Calculated properties

compound & case & functional & remark & energy of removal at the most favourable site found, using surface ligands where any are needed [eV] \\
\hline
dimer-reconstructed Si(100)-(2×1) surface, each dimer atom capped by one H, after uptake of 2.5 HCl nm⁻² & removal of one surface atom as SiHCl2(g), 1.18 nm² surface cell & rev-vdW-DF2//r2SCAN+rVV10 & not checked against measurements; a rebuilt layer, which a real surface needn't reach; an upper bound & 3.13 \\